Computed values

- ZnGaSn (F4̄3m): DFT-r2SCAN ⟨V_Bader⟩(Zn) 16.5 Å³, ⟨V_Bader⟩(Ga) 20.9 Å³, ⟨V_Bader⟩(Sn) 26.9 Å³
- C₁₀H₁₈N₂O₈Zn (P2₁/c): r2SCAN+rVV10 ⟨V_Bader⟩(N) 12.1 Å³, ⟨V_Bader⟩(H) 5.2 Å³, ⟨V_Bader⟩(Zn) 8.8 Å³, ⟨V_Bader⟩(C) 8.5 Å³, ⟨V_Bader⟩(O) 16.1 Å³
- BaAg₄Ga₂ (Cmmm): DFT-r2SCAN ⟨V_Bader⟩(Ba) 26.6 Å³, ⟨V_Bader⟩(Ag) 21.1 Å³, ⟨V_Bader⟩(Ga) 20.5 Å³
- Ta5WMo4 (P4/mmm): DFT-r2SCAN ⟨V_Bader⟩(Ta) 15.3 Å³, ⟨V_Bader⟩(W) 19.0 Å³, ⟨V_Bader⟩(Mo) 17.7 Å³
- K₂ZrSe₂S (C2/c): r2SCAN+rVV10 ⟨V_Bader⟩(K) 22.9 Å³, ⟨V_Bader⟩(Zr) 14.6 Å³, ⟨V_Bader⟩(Se) 40.8 Å³, ⟨V_Bader⟩(S) 42.2 Å³
- Sr3Ag2Ga4 (C2/m): DFT-r2SCAN ⟨V_Bader⟩(Sr) 19.9 Å³, ⟨V_Bader⟩(Ag) 29.2 Å³, ⟨V_Bader⟩(Ga) 27.6 Å³
- Ti₃Zn₂N (P4₁32): DFT-r2SCAN ⟨V_Bader⟩(Ti) 10.8 Å³, ⟨V_Bader⟩(Zn) 17.6 Å³, ⟨V_Bader⟩(N) 11.8 Å³
- ScPd2Au6 (C2/m): DFT-r2SCAN ⟨V_Bader⟩(Sc) 9.8 Å³, ⟨V_Bader⟩(Pd) 16.5 Å³, ⟨V_Bader⟩(Au) 18.4 Å³
- FeMoF₅ (C2/c): r2SCAN+U ⟨V_Bader⟩(Fe) 10.5 Å³, ⟨V_Bader⟩(Mo) 13.2 Å³, ⟨V_Bader⟩(F) 15.4 Å³
- CdCl2-type CdBr2 (R-3m): r2SCAN+rVV10 ⟨V_Bader⟩(Cd) 16.8 Å³, ⟨V_Bader⟩(Br) 34.6 Å³
- LaIn (Pmma): DFT-r2SCAN ⟨V_Bader⟩(La) 26.0 Å³, ⟨V_Bader⟩(In) 34.2 Å³
- AgPd₂F₆ (P4₂/mnm): DFT-r2SCAN ⟨V_Bader⟩(Ag) 17.6 Å³, ⟨V_Bader⟩(Pd) 14.2 Å³, ⟨V_Bader⟩(F) 13.7 Å³